Calculated properties

* Ga4SiGeSe2 (I-4): r2SCAN (remark: doubtful) static relative permittivity 14.9
* BiNa₂CsBr₆ (No. 146), +2.4% biaxial strain parallel to (0001), zero out-of-plane strain: PBEsol static relative permittivity 9.0